Calculated properties

| Formula | Symmetry | Case | Functional | Result |
|---|---|---|---|---|
| Be₂Zn₃S₄Se | R3m, #160 | +2.4% uniaxial strain along [11-20] | DFT (PBE) | calculated direct band gap 2.728 eV |
| CsSrI₃ | Pm-3m, #221 | - | SevenNet-0+D3(BJ) (machine-learned potential) | mean atomic volume 51.6 Å³ per atom |